* CdF6KZn (P312, no. 149): DFT (r2SCAN) mean atomic volume 16.6 Å3/atom
* Na4Np3S8Sc (R-3m, no. 166): DFT (r2SCAN) mean atomic volume 23.1 Å3/atom